[PET-OMat-S (machine-learned potential)] MnFeCo6 (space group P4/mmm): volume per atom = 11.0 A^3/atom